[r²SCAN] GaGeScTe4, sheet, with the lattice vectors of ScGeSbTe4: WF = 5.43 eV
[LDA] ZrVSe2Te2, sheet (remark: doubtful): WF = 4.94 eV
[r²SCAN] ReSSe, sheet (remark: doubtful): WF = 4.37 eV
[PBE] MoSe4Zr, sheet: WF = 5.20 eV
[r²SCAN] CeLaTe6, sheet, isotropic in-plane strain of +1% (remark: doubtful): WF = 5.08 eV
[MS2] MoReSSe3, sheet, uniaxial ε = +2.4% along the shortest lattice translation: WF = 4.30 eV
[PBE] TaNBr, sheet (remark: doubtful): WF = 4.59 eV
[PBE] NbS6TiW, sheet: WF = 5.95 eV